Computed values

monoclinic Cu2 Ga5 Mg5 (C2/m, monoclinic) was studied in r2SCAN, where its volume equals 17.6 Å³/atom. Within r2SCAN+rVV10, monoclinic Ac2 Ce1 Cs2 S6 (C2/m, monoclinic) is found to have a volume of 35.8 Å³/atom. orthorhombic Li1 O5 P1 V1 (Pnma, orthorhombic) was studied in r2SCAN+U, where its volume equals 10.5 Å³/atom. Tl2BaPaSe4 (P2/m) was studied in r2SCAN+rVV10, where its volume equals 32.3 Å³/atom. monoclinic Al2 Ge3 Sr2 (C2/m, monoclinic) was studied in r2SCAN, where its volume equals 25.1 Å³/atom. Within r2SCAN, rhombohedral Ga4 Ir2 Ni1 Sr1 (R-3m, rhombohedral) is found to have a volume of 17.5 Å³/atom. triclinic Ti2 Zr13 (P-1, triclinic) was studied in r2SCAN, where its volume equals 22.4 Å³/atom. Cs3Ag2HgF9 (P-3m1) was studied in r2SCAN, where its volume equals 17.9 Å³/atom.